Task: estimate the PBEsol result for neutral C_i in Ca3Pt2Ge3 (P21/m) (32-atom cell).
Answer: electronic density of states near the Fermi level (within about 0.4 eV) 0.473 states/eV per atom

Task: estimate the optB86b-vdW result for neutral Al_Sn in AlSnS2 (R-3m) (28-atom cell).
Answer: electronic density of states near the Fermi level (within about 0.4 eV) 0.167 states/eV per atom

Q: What does LDA give for Sc3Hf2ZrN6 (C2/m)?
A: The electronic density of states near the Fermi level (within about 0.4 eV) is 0.229 states/eV per atom.

Q: What does vdW-DF-cx give for Ge2SbSe3 (P21/m)?
A: The electronic density of states near the Fermi level (within about 0.4 eV) is 0.214 states/eV per atom.

Task: estimate the r2SCAN+D3(BJ) result for Ta_Sn (site 4 of 4) in Sn4S6SeTe (P3m1) (1 in 16).
Answer: electronic density of states near the Fermi level (within about 0.4 eV) 0.166 states/eV per atom

Task: estimate the v2-sregTM result for Sc4CN (P2/m).
Answer: electronic density of states near the Fermi level (within about 0.4 eV) 0.745 states/eV per atom

Task: estimate the rVV10 result for Hf4ZrSTe9 (Cm).
Answer: electronic density of states near the Fermi level (within about 0.4 eV) 0.273 states/eV per atom

Q: What does LDA give for Ir substituting for Pt in PtPd6Au (P4/mmm) (1 in 4)?
A: The electronic density of states near the Fermi level (within about 0.4 eV) is 1.555 states/eV per atom.

Q: What does HSE06 give for neutral Bi_Sc (site 2 of 2) in Sc2BiTe (R3m) (28-atom cell)?
A: The electronic density of states near the Fermi level (within about 0.4 eV) is 0.498 states/eV per atom.

Task: estimate the TM result for neutral Mo_Ru in Mo3Ru (Pm-3n) (32-atom cell).
Answer: electronic density of states near the Fermi level (within about 0.4 eV) 1.020 states/eV per atom

Q: What does r2SCAN+rVV10 give for Pd_Ni in HfCoNiIn (F-43m) (1 in 8)?
A: The electronic density of states near the Fermi level (within about 0.4 eV) is 0.310 states/eV per atom, the spin polarization P close to the Fermi level is 16.54 %, the total magnetic moment per cell is 15.31 Bohr magnetons and the maximum spin magnetic moment on a single atom is 1.580 Bohr magnetons.

Task: estimate the HSE06 result for Nb_Ti in ordered Zr0.5Ti0.5B2 (P6/mmm) (11.1% Nb).
Answer: electronic density of states near the Fermi level (within about 0.4 eV) 0.122 states/eV per atom

Q: What does HSE06 give for Ni3Ti-type TiPd3?
A: The electronic density of states near the Fermi level (within about 0.4 eV) is 0.265 states/eV per atom.

Task: estimate the BEEF-vdW result for TaNi2Al2Ge (I4/mmm).
Answer: electronic density of states near the Fermi level (within about 0.4 eV) 0.344 states/eV per atom

Task: estimate the HSE06 result for In_Au (3-fold site) in Sr2Au6Ge3 (P31m) (1 in 18).
Answer: electronic density of states near the Fermi level (within about 0.4 eV) 0.331 states/eV per atom

Q: What does r2SCAN give for Zr_Ti in TiPo (P63/mmc) (1 in 18) (remark: doubtful: it relaxed to a cell whose proportions differ from the given one's by over 8%)?
A: The electronic density of states near the Fermi level (within about 0.4 eV) is 1.099 states/eV per atom.

Task: estimate the PBEsol result for Li_Zr in zirconium monosulfide (P4/nmm) (25% Li) (remark: doubtful: this method may have relaxed the cell to another structure than the given one).
Answer: electronic density of states near the Fermi level (within about 0.4 eV) 0.517 states/eV per atom

Q: What does r2SCAN+SOC give for Ge_Al in Ta4NiAl (P4/mcc) (1 in 4)?
A: The electronic density of states near the Fermi level (within about 0.4 eV) is 0.665 states/eV per atom.

Q: What does r2SCAN give for neutral V_W in WPd2 (Immm) (27-atom cell)?
A: The electronic density of states near the Fermi level (within about 0.4 eV) is 0.591 states/eV per atom.

Q: What does PBEsol give for Hf_Ti in TiMnCoPt (F-43m) (1 in 8)?
A: The electronic density of states near the Fermi level (within about 0.4 eV) is 0.877 states/eV per atom, the spin polarization P close to the Fermi level is -13.26 %, the total magnetic moment per cell is 42.47 Bohr magnetons and the maximum spin magnetic moment on a single atom is 3.536 Bohr magnetons.

Q: What does HSE03 give for a neutral Ta vacancy (site 1 of 3) in Ta6Nb2CN3 (P2/m) (24-atom cell)?
A: The electronic density of states near the Fermi level (within about 0.4 eV) is 0.343 states/eV per atom.

Task: estimate the vdW-DF2 result for Sb_As (4-fold site) in Ca2Ni4PAs3 (C222) (1 in 9).
Answer: electronic density of states near the Fermi level (within about 0.4 eV) 0.661 states/eV per atom

Q: What does r2SCAN+SOC give for Zr6SiSb2 (P31m) (remark: doubtful: the average over energy may be far from the value at the Fermi level itself, and can even change the other way)?
A: The electronic density of states near the Fermi level (within about 0.4 eV) is 0.550 states/eV per atom.

Q: What does HSE12s give for Sr2Pt3AgAl4 (P-4m2)?
A: The electronic density of states near the Fermi level (within about 0.4 eV) is 0.451 states/eV per atom.